1. Y2CH2 (I-4m2): PET-OMAD-S (machine-learned potential) ΔE_f -0.18 eV atom⁻¹
2. AuCuCd4Sn4 (C2, monoclinic): MACE-MPA-0 (machine-learned potential) lowest optical phonon frequency at Γ (imaginary shown as negative) 17.38 cm-1